At the DFT (r2SCAN) level, CdTe (F-43m) with Li on 6.25% of the Cd sites (9.0×10²⁰ cm⁻³) (periodic array of neutral dopants, at the undoped r2SCAN+rVV10 lattice) (remark: not checked against measurements) shows a change from spin-orbit coupling in the Fermi level's depth in the band (undoped host with as many holes in rigid bands) of 0.146 eV.
According to DFT (r2SCAN), Ge-doped BAs (F-43m, 6.25% of B sites substituted, 2.3×10²¹ cm⁻³) (periodic arrangement of neutral dopant atoms, cell size and shape as in the undoped r2SCAN bulk) (remark: not checked against measurements) has a change from spin-orbit coupling in the Fermi level's depth in the band (undoped host with as many electrons in rigid bands) of 0.000 eV.
At the DFT (r2SCAN) level, In2O3 (Ia-3) with Ce on 3.12% of the In sites (9.5×10²⁰ cm⁻³) (periodic array of neutral dopants, site beside 6 O, at the undoped r2SCAN lattice, site symmetry 2) (remark: not checked against measurements; another form is close in energy, and other methods may prefer it; dopant states pin the Fermi level, so the carrier count is an estimate) shows a change from spin-orbit coupling in the Fermi level's depth in the band (undoped host with as many electrons in rigid bands) of -0.001 eV.
According to DFT (r2SCAN), GaAlAs2 (P-4m2) with Si on 12.5% of the Ga sites (1.4×10²¹ cm⁻³) (ordered alloy, periodic array of neutral dopants, at the undoped r2SCAN lattice) (remark: not checked against measurements) has a change from spin-orbit coupling in the Fermi level's depth in the band (undoped host with as many electrons in rigid bands) of -0.001 eV.
At the DFT (r2SCAN) level, Zn2SnO4 (P4122) with Cl at 1.56% of the O positions and a dopant density of 7.7×10^20 cm^-3 (periodic array of neutral dopants, site beside 3 Zn and 1 Sn, at the undoped r2SCAN lattice) (remark: not checked against measurements) shows a change from spin-orbit coupling in the Fermi level's depth in the band (undoped host with as many electrons in rigid bands) of 0.000 eV.
At the DFT (r2SCAN) level, Zn2SnO4 (P4122) with Ce on 12.5% of the Zn sites (3.1×10²¹ cm⁻³) (periodic array of neutral dopants, site beside 4 O, at the undoped r2SCAN lattice) (remark: not checked against measurements) shows a change from spin-orbit coupling in the Fermi level's depth in the band (undoped host with as many electrons in rigid bands) of -0.001 eV.